First-principles data

According to DFT (r2SCAN), Hf-site Be in tetragonal hafnium oxide (remark: this charge state isn't settled) has a distance between Be and its nearest neighbor O in the +2 charge state of 1.70 angstrom, a Be off-site displacement, q = +2 of 0.88 angstrom, a distance between Be and its nearest neighbor O in the +1 charge state of 1.67 angstrom, a Be off-site displacement, q = +1 of 0.66 angstrom, a distance between Be and its nearest neighbor O in the -2 charge state of 1.63 angstrom and a Be off-site displacement, q = -2 of 0.95 angstrom.